Calculations on La substituting for Ba in Ba2ThAg2Se5 (C2/m) (1 in 6) with HSE06 hybrid DFT (remark: doubtful) yield a net μ_spin per cell of 0.500 μ_B and a maximum atom-resolved spin moment of 0.095 μ_B.